DFT results

Compound	Method	Remark	Result
orthorhombic SrCaSn (100)/rhombohedral Sr3P2O8 (0001) interface	r2SCAN+rVV10	-	work of interfacial separation 1.04 J/m²; shortest interatomic distance across the interface 2.55 Å; interfacial dipole 1.93 eV
Fm-3m Co2FeAl(110) on R-3m Ba3As2O8(01-12)	r2SCAN+rVV10	this method failed a lab check: work of separation	work of interfacial separation 0.59 J/m²